Calculated properties

Q: What does LAK on r²SCAN geometries give for GaN (space group P6_3mc) doped with 6.1×10²⁰ cm⁻³ of Si replacing 1.39% of the Ga atoms (periodic charge-neutral doping, pristine r2SCAN lattice constants, SOC not included) (remark: not checked against measurements)?
A: The number of free electrons donated by each dopant atom is 1.

Q: What does HSE06 on r²SCAN geometries give for β-Ga2O3 (C2/m) with F on 5.56% of the O sites (3.2×10²¹ cm⁻³) (periodic array of neutral dopants, site beside 3 Ga (1 of them tetrahedral), at the undoped r2SCAN lattice, site symmetry m, no spin-orbit coupling) (remark: not checked against measurements; another form is close in energy, and other methods may prefer it)?
A: The number of free electrons donated by each dopant atom is 1.

Task: estimate the r²SCAN result for Zr-doped β-Ga2O3 (C2/m, 8.33% of Ga sites substituted, 3.2×10²¹ cm⁻³) (ordered array of neutral impurities, 6 nearest-neighbor O, pure host's r2SCAN lattice, spin-orbit coupling neglected) (remark: not checked against measurements; one dopant per cell can't show mixed charge states).
Answer: number of free electrons donated by each dopant atom 1

Task: estimate the LAK on r²SCAN geometries result for Sb-doped SiGe (F-43m, 3.7×10²⁰ cm⁻³, 1.56% of Ge sites substituted) (chemically ordered alloy, periodic neutral impurities, r2SCAN lattice of the undoped host, spin-orbit coupling neglected) (remark: not checked against measurements).
Answer: number of free electrons donated by each dopant atom 1

Task: estimate the TASK on r²SCAN geometries result for rhombohedral InGaZnO4 (R3m) with H substituting for 6.25% of the O (3.1×10²¹ dopants per cm³) (crystal with Ga and Zn in separate layers, periodic array of neutral dopants, site beside 1 Ga and 3 Zn, at the undoped r2SCAN lattice, no spin-orbit coupling) (remark: not checked against measurements).
Answer: number of free electrons donated by each dopant atom 1

Task: estimate the LAK on r²SCAN geometries result for InGaZnO4 (R3m) with Ti on 6.25% of the Ga sites (7.7×10²⁰ cm⁻³) (crystal with Ga and Zn in separate layers, periodic array of neutral dopants, at the undoped r2SCAN lattice, no spin-orbit coupling) (remark: not checked against measurements; one dopant per cell can't show mixed charge states).
Answer: number of free electrons donated by each dopant atom 1

Q: What does TASK on r²SCAN geometries give for β-Ga2O3 (C2/m) with Zr on 1.67% of the Ga sites (6.3×10²⁰ cm⁻³) (periodic array of neutral dopants, site beside 6 O, at the undoped r2SCAN lattice, no spin-orbit coupling) (remark: not checked against measurements)?
A: The number of free electrons donated by each dopant atom is 1.

Q: What does TASK on r²SCAN geometries give for 4H-SiC (P63mc) with As on 2.78% of the C sites (1.3×10²¹ cm⁻³) (periodic array of neutral dopants, site beside 4 Si (hexagonal), at the undoped r2SCAN lattice, site symmetry 3m, no spin-orbit coupling) (remark: not checked against measurements; another form is close in energy, and other methods may prefer it)?
A: The number of free electrons donated by each dopant atom is 1.

Q: What does TASK on r²SCAN geometries give for rhombohedral InGaZnO4 (R3m) with Si substituting for 11.1% of the In (1.4×10²¹ dopants per cm³) (Ga and Zn on separate crystal planes, periodically arranged neutral dopants, cell fixed to the undoped r2SCAN one, spin-orbit interaction omitted) (remark: not checked against measurements)?
A: The number of free electrons donated by each dopant atom is 1.

Task: estimate the r²SCAN result for cubic In2O3 (Ia-3) doped with 1.9×10²¹ cm⁻³ Nb (6.25% of the In sites) (ordered array of neutral impurities, 6 nearest-neighbor O, pure host's r2SCAN lattice, local symmetry 2, spin-orbit coupling neglected) (remark: not checked against measurements; another form is close in energy, and other methods may prefer it; one dopant per cell can't show mixed charge states).
Answer: number of free electrons donated by each dopant atom 1

Task: estimate the r²SCAN result for GaAs (F-43m) at 6.25% Ge occupancy of the Ga site (1.4×10²¹ Ge atoms per cm³) (periodic charge-neutral doping, pristine r2SCAN lattice constants, SOC not included) (remark: not checked against measurements).
Answer: number of free electrons donated by each dopant atom 1

Task: estimate the HSE06 on r²SCAN geometries result for ZnO (space group P6_3mc) doped with 8.8×10²⁰ cm⁻³ of Ge replacing 2.08% of the Zn atoms (periodic charge-neutral doping, pristine r2SCAN lattice constants, SOC not included) (remark: not checked against measurements).
Answer: number of free electrons donated by each dopant atom 2 and calculated host bandgap before doping 2.513 eV

Q: What does r²SCAN give for SnO2 (P42/mnm) with W on 3.12% of the Sn sites (8.6×10²⁰ cm⁻³) (periodic array of neutral dopants, at the undoped r2SCAN lattice, no spin-orbit coupling) (remark: not checked against measurements; one dopant per cell can't show mixed charge states)?
A: The number of free electrons donated by each dopant atom is 1.

Q: What does HSE06 on r²SCAN geometries give for the P63mc phase of GaN incorporating 1.2×10²¹ Se atoms per cm³ in place of 2.78% of its N atoms (periodic charge-neutral doping, pristine r2SCAN lattice constants, SOC not included) (remark: not checked against measurements)?
A: The number of free electrons donated by each dopant atom is 1 and the calculated host bandgap before doping is 3.199 eV.

Q: What does LAK on r²SCAN geometries give for heavily doped β-Ga2O3 (C2/m) in which Nb occupies 2.5% of the Ga positions (N_Nb = 9.5×10²⁰ cm⁻³) (neutral dopants periodically arranged on C_s sites with 6-fold oxygen coordination, undoped lattice constants from r2SCAN, SOC omitted) (remark: not checked against measurements; one dopant per cell can't show mixed charge states; dopant states pin the Fermi level, so the carrier count is an estimate)?
A: The number of free electrons donated by each dopant atom is 0.48.

Task: estimate the TASK on r²SCAN geometries result for rhombohedral InGaZnO4 (R3m) with Nb substituting for 25% of the In (3.1×10²¹ dopants per cm³) (crystal with Ga and Zn in separate layers, periodic array of neutral dopants, at the undoped r2SCAN lattice, site symmetry 3m, no spin-orbit coupling) (remark: not checked against measurements; another form is close in energy, and other methods may prefer it; one dopant per cell can't show mixed charge states; dopant states pin the Fermi level, so the carrier count is an estimate).
Answer: number of free electrons donated by each dopant atom 0.25

Task: estimate the LAK on r²SCAN geometries result for rhombohedral InGaZnO4 (R3m) with Nb substituting for 11.1% of the Ga (1.4×10²¹ dopants per cm³) (layered Ga/Zn ordering, periodically repeated neutral impurities of C_s symmetry, r2SCAN lattice of the pure host crystal, spin-orbit coupling not included) (remark: not checked against measurements; another form is close in energy, and other methods may prefer it; one dopant per cell can't show mixed charge states).
Answer: number of free electrons donated by each dopant atom 1

Task: estimate the HSE06 on r²SCAN geometries result for SnO2 (P42/mnm) heavily doped with As to 1.1×10²¹ cm⁻³ (4.17% substitution of Sn) (periodic charge-neutral doping, pristine r2SCAN lattice constants, SOC not included) (remark: not checked against measurements).
Answer: number of free electrons donated by each dopant atom 1 and calculated host bandgap before doping 2.828 eV

Task: estimate the LAK on r²SCAN geometries result for Bi-substituted 3C-SiC (F-43m, 1.56% of the C sublattice, dopant concentration 7.6×10²⁰ cm⁻³) (periodic charge-neutral doping, pristine r2SCAN lattice constants, SOC not included) (remark: not checked against measurements).
Answer: number of free electrons donated by each dopant atom 1

Q: What does HSE06 on r²SCAN geometries give for SnO2 (P42/mnm) heavily doped with Br to 1.1×10²¹ cm⁻³ (2.08% substitution of O) (periodic array of neutral dopants, at the undoped r2SCAN lattice, site symmetry m, no spin-orbit coupling) (remark: not checked against measurements; another form is close in energy, and other methods may prefer it)?
A: The number of free electrons donated by each dopant atom is 1.

Q: What does HSE06 on r²SCAN geometries give for Nb-doped β-Ga2O3 (C2/m, 4.17% of Ga sites substituted, 1.6×10²¹ cm⁻³) (neutral dopants periodically arranged on C_s sites with 6-fold oxygen coordination, undoped lattice constants from r2SCAN, SOC omitted) (remark: not checked against measurements; one dopant per cell can't show mixed charge states; dopant states pin the Fermi level, so the carrier count is an estimate)?
A: The number of free electrons donated by each dopant atom is 0.04.

Q: What does TASK on r²SCAN geometries give for rhombohedral InGaZnO4 (R3m) with Ti substituting for 11.1% of the Ga (1.4×10²¹ dopants per cm³) (Ga and Zn on separate crystal planes, periodically arranged neutral dopants, cell fixed to the undoped r2SCAN one, spin-orbit interaction omitted) (remark: not checked against measurements; one dopant per cell can't show mixed charge states; dopant states pin the Fermi level, so the carrier count is an estimate)?
A: The number of free electrons donated by each dopant atom is 0.80.

Q: What does r²SCAN give for 3C-SiC (F-43m) containing 1.8×10²¹ cm⁻³ of substitutional As_C (3.7% of the C sublattice) (periodic charge-neutral doping, pristine r2SCAN lattice constants, SOC not included) (remark: not checked against measurements)?
A: The number of free electrons donated by each dopant atom is 1.

Task: estimate the HSE06 on r²SCAN geometries result for SiGe (F-43m) with P on 3.7% of the Si sites (8.7×10²⁰ cm⁻³) (ordered alloy, periodic array of neutral dopants, at the undoped r2SCAN lattice, no spin-orbit coupling) (remark: not checked against measurements).
Answer: number of free electrons donated by each dopant atom 1 and calculated host bandgap before doping 1.100 eV